First-principles data

Formula & Symmetry & System & Functional & Remark & Result & observed \\
\hline
BrCoTe & No. 12 & freestanding sheet, 3 layers & N12-SX & - & ionization energy 5.45 eV & - \\
ordered ZnSe$_{0.5}$Te$_{0.5}$ & No. 156 & neutral Te on the Zn site (TeZn) (next to 3 Se and 1 Te), 36-atom cell & r²SCAN & - & calculated widest gap near the Fermi level 0.745 eV; calculated gap between filled and empty levels 0.745 eV & undoped ZnSe0.5Te0.5 (alloy, F-43m): band gap 2.12 eV \\
Nb2CuSn & P4/mmm & neutral Sn vacancy, 32-atom cell, from the pure elements & optPBE-vdW & doubtful: it includes the strain energy of another functional's geometry & formation energy 2.76 eV & - \\
AgAl$_4$Ge$_2$La & No. 166 & - & r²SCAN & - & lattice constant a 4.252 Å; lattice constant c 32.05 Å & - \\
FHMgO & No. 62 & N substituting for O (NO), 1 in 8 & HLE17 & - & net spin moment of the cell 1 μB; largest spin moment on one atom 0.662 μB & - \\
PbPt$_5$Si & No. 123 & neutral Pt monovacancy (VPt) (11-fold site), 28-atom cell & DFT-LDA & - & density of states within about 0.4 eV of the Fermi level 0.258 states/eV per atom & - \\
CsO$_8$S$_2$V & No. 147 & neutral interstitial Li (Li$_{\mathrm{i}}$), 36-atom cell & HSE & doubtful & calculated widest gap near the Fermi level 2.653 eV & - \\
Ag$_3$Au$_{12}$Cu & No. 123 & neutral Au monovacancy (VAu) (site 3 of 5), 32-atom cell & GGA-PBEsol & - & density of states within about 0.4 eV of the Fermi level 0.300 states/eV per atom & - \\
Ge$_2$La$_2$OY$_2$ & No. 139 & (100) slab, 9.1 Å film & r²SCAN & - & density of states within about 0.2 eV of the Fermi level 0.857 states/eV per atom & - \\
AsPtSb & No. 14 & (001) slab, 12.5 Å film & r2SCAN+SOC & - & density of states within about 0.2 eV of the Fermi level 0.228 states/eV per atom & - \\
Ti3TaIn2 & P4/mmm & V substituting for Ta, 1 in 4 & HSE & - & substitution energy -0.04 eV & - \\
MoPd2 & Immm & - & rMS-RPBEl & - & density of states within about 0.4 eV of the Fermi level 0.642 states/eV per atom & - \\